Simulation summary

C6H6 adsorbed on Ru(10-11), in-plane cell area 0.93 nm² / r2SCAN+rVV10//rev-vdW-DF2 (remark: not checked against measurements) / mean adsorption energy per adsorbate (negative if bound) (1.1 per nm²): -3.08 eV / mean adsorption energy per adsorbate (negative if bound) (2.2 per nm²): -2.67 eV / mean adsorption energy per adsorbate (negative if bound) (3.2 per nm²): -2.24 eV
CO adsorbed on Mo(110), in-plane cell area 1.12 nm² / optB88-vdW//rev-vdW-DF2 (remark: a forced packing, past saturation) / mean adsorption energy per adsorbate (negative if bound) (17.8 per nm²): -0.91 eV